Computed values

GGA-PBE predicts that a (100)-oriented surface of scandium indium nitride (Sc5InN6) in C2/m (14.3 Å slab) (remark: doubtful: it includes the strain energy of another functional's geometry) has a surface energy per unit area of 2.78 J/m2.
GGA-PBEsol gives the In2NP(100) surface in Pmn21 (7.6 Å slab) a surface energy per unit area of 0.78 J/m2.
PET-OMat-S (machine-learned potential) predicts that a (11-20)-oriented surface of hafnium zirconium vanadium nitride (HfZrVN3) in P3m1 (4.7 Å slab) has a surface energy per unit area of 2.34 J/m2.
GGA-PBE predicts that the (0001) surface of W4Mo in R-3m (13.7 Å film) (remark: doubtful: it includes the strain energy of another functional's geometry) has a surface energy per unit area of 3.59 J/m2.
GGA-PBE predicts that the (001) surface of rock-salt CaS in Fm-3m (14.1 Å film) (remark: doubtful: it includes the strain energy of another functional's geometry) has a surface energy per unit area of 0.41 J/m2.
GGA-PBEsol predicts that the (110) surface of rock-salt TiN in Fm-3m (8.9 Å film) has a surface energy per unit area of 2.94 J/m2.
GGA-PBEsol gives the (001) surface of CoNi2Si6 in Immm (17.0 Å film) a surface energy per unit area of 1.56 J/m2.
revPBE predicts that a (100)-oriented surface of palladium gallium antimonide (Pd2GaSb) in Pmn21 (5.6 Å slab) (remark: doubtful: it includes the strain energy of another functional's geometry) has a surface energy per unit area of 0.87 J/m2.
PET-MAD-S 1.6 (machine-learned potential) gives a (100)-oriented surface of calcium palladium arsenide (CaPd2As2) in I4/mmm (6.4 Å slab) a surface energy per unit area of 0.85 J/m2.
PET-OMat-S (machine-learned potential) gives a (10-10)-oriented surface of Na2Pt intermetallic in P63/mmc (16.9 Å slab) a surface energy per unit area of 0.52 J/m2.
GGA-PBE predicts that the (001) surface of TiAl2 in I41/amd (6.0 Å film) (remark: doubtful: it includes the strain energy of another functional's geometry) has a surface energy per unit area of 1.69 J/m2.
PBE+U+D3(BJ) gives the Cu4OS(110) surface in P-43m (9.6 Å slab) (remark: doubtful: it includes the strain energy of another functional's geometry) a surface energy per unit area of 0.68 J/m2.
PET-OMAD-S (machine-learned potential) predicts that a (11-20)-oriented surface of BiP (bismuth phosphide) in R3m (6.1 Å slab) has a surface energy per unit area of 0.75 J/m2.
GGA-PBE predicts that the (010) surface of gamma-Y2Si2O7 in P21/c (16.2 Å film) (remark: doubtful: it includes the strain energy of another functional's geometry) has a surface energy per unit area of 0.95 J/m2.
r²SCAN gives a (11-20)-oriented surface of lutetium scandium nickel antimonide (LuScNi2Sb2) in R3m (8.6 Å slab) (remark: doubtful: it includes the strain energy of another functional's geometry) a surface energy per unit area of 1.48 J/m2.
GGA-PBEsol gives the (11-20) surface of GaAlNAs in P3m1 (7.1 Å film) a surface energy per unit area of 0.17 J/m2.
PET-OMat-S (machine-learned potential) predicts that a (001)-oriented surface of LiAlO2 (lithium aluminum oxide) in P41212 (6.3 Å slab) has a surface energy per unit area of 1.55 J/m2.
GGA-PBE predicts that a (010)-oriented surface of InBr (indium(I) bromide) in Cmcm (6.0 Å slab) has a surface energy per unit area of 0.05 J/m2.
GGA-PBEsol gives a (110)-oriented surface of magnesium zinc oxide (Mg4ZnO5) in C2/m (5.6 Å slab) a surface energy per unit area of 2.38 J/m2.
Measurements on W (Im-3m) find a mean surface energy of 2.8 J/m² (crystal-vapor). optB86b-vdW predicts that a (111)-oriented surface of W (tungsten) (5.5 Å slab) (remark: doubtful: it includes the strain energy of another functional's geometry) has a surface energy per unit area of 3.96 J/m2.
r²SCAN predicts that the orthorhombic ruthenium diboride(100) surface (5.7 Å slab) has a surface energy per unit area of 2.67 J/m2.
GGA-PBEsol gives a (010)-oriented surface of iron nickel boride (FeNiB2) in Pmn21 (10.4 Å slab) (remark: doubtful: it includes the strain energy of another functional's geometry) a surface energy per unit area of 2.85 J/m2.
GGA-PBE gives a (110)-oriented surface of lithium zinc germanide (Li2ZnGe) in F-43m (4.3 Å slab) (remark: doubtful: it includes the strain energy of another functional's geometry) a surface energy per unit area of 0.58 J/m2.
r²SCAN+D3(BJ) gives a (0001)-oriented surface of Li2MgPb intermetallic in P63/mmc (13.0 Å slab) (remark: doubtful: it includes the strain energy of another functional's geometry) a surface energy per unit area of 0.47 J/m2.
GGA-PBEsol predicts that a (100)-oriented surface of rammelsbergite (nickel diarsenide) in Pnnm (4.7 Å slab) has a surface energy per unit area of 1.58 J/m2.
SevenNet-l3i5 (machine-learned potential) predicts that the γ-titanium aluminide(110) surface (12.0 Å slab) has a surface energy per unit area of 1.52 J/m2.
GGA-PBE gives the wurtzite beryllium oxide(11-20) surface (5.4 Å slab) (remark: doubtful: it includes the strain energy of another functional's geometry) a surface energy per unit area of 1.78 J/m2.
PET-MAD-S 1.6 (machine-learned potential) gives the In2GaAs2Sb(100) surface in Imm2 (8.8 Å slab) a surface energy per unit area of 0.54 J/m2.
GGA-PBE predicts that a (10-10)-oriented surface of tantalum niobium nitride (TaNbN2) in P-3m1 (7.5 Å slab) (remark: doubtful: it includes the strain energy of another functional's geometry) has a surface energy per unit area of 2.15 J/m2.
GGA-PBE gives a (110)-oriented surface of Fe2CoNi intermetallic in Pmmm (6.2 Å slab) a surface energy per unit area of 2.08 J/m2.
In the lab, CaF2 (Fm-3m) shows a surface energy of 0.45 J/m² (298 K). GGA-PBEsol predicts that the cotunnite-type calcium fluoride(010) surface (8.9 Å slab) has a surface energy per unit area of 0.65 J/m2.
GGA-PBEsol gives a (10-10)-oriented surface of molybdenum niobium arsenide (MoNbAs2) in P-3m1 (14.4 Å slab) a surface energy per unit area of 1.57 J/m2.